Simulation summary

Calculations on In substituting for Pd in PdNi4Cu3 [P2/c] (1 in 4) with GGA-PBEsol yield a density of states within about 0.4 eV of the Fermi level of 1.236 states/eV per atom, a net spin moment of the cell of 5.575 μB and a largest spin moment on one atom of 0.448 μB.
Calculations on Cr substituting for Ti (3-fold site) in TiO [P-62m] (1 in 18) with r²SCAN yield a lattice constant a of 4.983 Å, a lattice constant c of 2.860 Å, a mean distance from the doped site to its 3 nearest neighbours of 1.978 Å and a change in volume per atom of -0.070 %.
With GGA-PBEsol, we obtain for Rh3InPbS2 [R-3m] a density of states within about 0.4 eV of the Fermi level of 0.326 states/eV per atom.
Calculations on a neutral Se vacancy in Pb2Sn2SeTe3 [R-3m] (32-atom cell, from the pure elements) with r2SCAN+rVV10 yield a formation energy of 2.51 eV.
With vdW-DF3-opt2, we obtain for the (110) surface of BaPdGa [P213] (9.6 Å film) (remark: doubtful: it includes the strain energy of another functional's geometry) a surface energy of 0.75 J/m2.
With r²SCAN, we obtain for a substitutional iron impurity at the rhodium site (next to 12 Rh) in intermetallic TaRh7 [Fm-3m] (1 in 28) a lattice constant a of 7.666 Å, a mean distance from the doped site to its 12 nearest neighbours of 2.708 Å and a change in volume per atom of -0.116 %.
Calculations on a neutral barium vacancy in barium ruthenium aluminum oxide (Ba2RuAlO6) [Fm-3m] (30-atom cell, from the pure elements) with GGA-PBEsol (remark: not the ground state; doubtful: two programs disagree under PBEsol) yield a formation energy of 7.30 eV.
Calculations on SrBaCdPbTe4 [P-1] with SevenNet-l3i5 (machine-learned potential) yield a formation energy of -1.03 eV/atom.
Calculations on the intermetallic TaPt2Pd (001) surface [Pmmn] (14.5 Å film) with PET-OMAD-S (machine-learned potential) yield a surface energy of 1.92 J/m2.
Calculations on a substitutional lithium impurity at the silicon site in zirconium silicide (Zr2Si) [I4/mcm] (1 in 8) with PET-OMat-S (machine-learned potential) yield a substitution energy of 3.29 eV.
Calculations on a neutral hydrogen interstitial defect in platinum silver silicide (Pt5AgSi) [P4/mmm] (28-atom cell) with HSE yield a density of states within about 0.4 eV of the Fermi level of 0.507 states/eV per atom.
Calculations on a substitutional lead impurity at the palladium site in palladium selenide (PdSe2) [Pa-3] (1 in 8) with GGA-PBEsol yield a density of states within about 0.4 eV of the Fermi level of 0.549 states/eV per atom.
Calculations on Zr3Se2 [Fmmm] with GGA-PBEsol yield a volume of 20.8 Å³/atom.
Calculations on Pb substituting for Ba in BaSr3O4 [Cmmm] (1 in 4) with GGA-PBEsol yield a substitution energy of 2.82 eV.
Calculations on a substitutional iridium impurity at the hafnium site in t-HfO2 (1 in 8) with r²SCAN yield a calculated gap between filled and empty levels of 0.966 eV.
With GGA-PBEsol, we obtain for a (100)-cut slab of intermetallic Pd4Au5 (about 8 Å thick ({110} on the underlying cubic axes), with Cu for the outermost Au) a mean distance to the nearest neighbour of 2.658 Å, a height between the outermost atoms of 6.839 Å and a distance from a replaced site to the nearest atom of the rest of the film of 2.575 Å.
With MACE-MPA-0 (machine-learned potential), we obtain for a substitutional oxygen impurity at the boron site in strontium rhodium boride (SrRh2B2) [Fddd] (1 in 12) a substitution energy of -0.48 eV.
With GGA-PBEsol, we obtain for chalcopyrite CdSnSb2 a volume of 34.2 Å³/atom.
Calculations on a neutral manganese vacancy in yttrium manganese silicide (YMnSi) [Pnma] (24-atom cell, from the pure elements) with PET-OMat-S (machine-learned potential) yield a formation energy of 1.00 eV.
Calculations on a neutral indium vacancy (site 4 of 6) in indium gallium aluminum nitride (In6GaAlN8) [Cm] (32-atom cell, from the pure elements) with GGA-PBEsol yield a formation energy of 6.35 eV.
With r²SCAN, we obtain for intermetallic TiTaWAl [P4mm] a formation energy of -0.25 eV/atom.
With r²SCAN, we obtain for a substitutional aluminum impurity at the silicon site (site 2 of 3) in Si7CGe6 [R3] (1 in 14) a calculated widest gap near the Fermi level of 0.678 eV and a calculated gap between filled and empty levels of 0.000 eV.
With r²SCAN, we obtain for a neutral hafnium vacancy in intermetallic Hf2V3Co [R-3m] (24-atom cell, from the pure elements) a formation energy of 4.99 eV.
With HSE, we obtain for intermetallic Zr2TiAu [P4/mmm] a density of states within about 0.2 eV of the Fermi level of 0.614 states/eV per atom and a mean Fermi velocity of 3.043 10⁵ m/s.